Simulation summary

* H6LiNa2Ni in Fm-3m: PET-OMat-S (machine-learned potential) (remark: without LO-TO splitting) highest phonon wavenumber at q = 0 (without LO–TO splitting) 1662 cm⁻¹